Q: What does PBEsol (partly with r2SCAN force constants) + T-matrix and Boltzmann transport give for Ni on Si's site in 3C-SiC (F-43m) (charge +2, no free-carrier scattering) (remark: the same calculation in r2SCAN missed its lab check on dopants that give free carriers; the defect's scattering is probably a little low; may not be converged in the phonon mesh; from a small supercell, whose images affect the defect strongly)?
A: The defect density threshold for 10% suppression of κph at T = 300 K is 4.3e+18 cm^-3 and the defect density threshold for 50% suppression of κph at T = 300 K is 8.3e+19 cm^-3.